DFT results

We ran HSE06 hybrid DFT on IrIBr2 [C2, no. 5] (remark: doubtful: it includes the strain energy of another functional's geometry) and found that its alloy formation enthalpy from the C2/m parent compounds IrI3 and IrBr3 is 7.799 meV/atom.